Calculated properties

formula & space group & case & functional & remark & shortest Pt–Pt distance [Å] & minimum interatomic distance r$_{min}$ for Pt-Al pairs [Å] & shortest Al–Al distance [Å] \\
\hline
trigonal Al$_{3}$Pt$_{2}$ & P$\bar{3}$m1 & antisite disorder, long-range order parameter 0.00, where 1 is ordered and 0 random & GGA-PBEsol & the lattice partly rebuilt itself on relaxing; a cell changed shape, which a film might not allow; not fully relaxed & 2.63 & 2.36 & 2.55 \\